| Formula | Space group | System | Functional | Density of electronic states g(E) within roughly 0.4 eV on either side of the Fermi level [states/eV per atom] |
|---|---|---|---|---|
| Se4 Ti1 Zr1 | P-3m1 | 1/1 SL | PBE+D3(BJ) | 0.267 |
| Au1 Cu1 Sn1 | I4/mmm | - | LAK | 0.285 |